Calculated properties

AlCo2U2 (space group #127), element: H / DFT (r2SCAN) / mean binding energy of H in the voids 0.21 eV / swelling on filling with H 13.1 % / H atoms taken up per formula unit 2 / energy above rivals once filled with H 207 meV per atom / volume that each H atom adds 5.6 Å³